DFT results

Sr2TiWO6 in Fm-3m
functional: DFT (r2SCAN)
bulk modulus B_0: 194 GPa

Ca1 La1 O2 in R-3m
functional: DFT (r2SCAN)
bulk modulus B_0: 121 GPa

Au1 Bi1 Ca1 Sr1 (201) in P4/nmm
functional: DFT (r2SCAN)
surface energy: 0.54 J/m^2

B2 Ir1 O6 V1 in R-3
functional: r2SCAN+U
volume: 9.1 Å³ per atom

Ba1 Ni3 P7 in Imm2, element: Ba
functional: r2SCAN, harmonic
minimum optical phonon frequency at q = 0 (r2SCAN, imaginary given as negative): 43 cm⁻¹
r2SCAN maximum zone-center phonon frequency without the nonanalytic correction: 490 cm⁻¹
lowest phonon frequency at cell-doubling wave vectors from r2SCAN (negative values denote imaginary modes): 18 cm⁻¹
softest unstable phonon frequency calculated with the r2SCAN functional (negative, or 0 if there is none): 0 cm⁻¹
highest frequency in the r²SCAN phonon dispersion: 490 cm⁻¹
centre of gravity of the r²SCAN vibrational density of states: 224 cm⁻¹

Ge2 Mn1 O6 in P42/mnm
functional: DFT (r2SCAN)
bulk modulus B_0: 253 GPa

tellurium dioxide (TeO2) in P3121
functional: hybrid DFT (HSE06)
ε_s: 14.9
experiment: TeO2 (P41212): static permittivity = 23.4 (single crystal, 298 K)

Al2 B2 Si1 in Pnma
functional: DFT (r2SCAN)
58.4 nm reflectivity calculated with time-dependent DFT: 10.3 %
30.4 nm reflectivity calculated with time-dependent DFT: 0.35 %
TDDFT absorption depth at 58.4 nm: 41.8 nm
TDDFT absorption depth at 30.4 nm: 142.0 nm

HgZnBr4 in R-3m
functional: r2SCAN+rVV10
formation energy from the elements: -0.73 eV/atom

Al1 F4 H2 K1 Na1 Rb1 (110) in P42/mmc
functional: DFT (r2SCAN)
surface energy: 0.44 J/m^2

Ga1 Na1 Sb4 in Pnma, temperature: 600, bands: hse06, carriers: electrons, doping: 19
functional: strained cells' levels (r2SCAN, without spin-orbit coupling)
electron DP constant: 2.8 eV

Ge4 Mg1 S2 in R-3m, wavelength: 850, thickness: 1500, diameter: 30, bias: 3, gap: HSE06, bands: hse06, shift: 0.22
functional: AMSET (on HSE06's bands)
remark: with an input set by hand
electron mobility in the photodiode: 1282.9 cm²/Vs
photodiode hole mobility μ_h: 554.0 cm²/Vs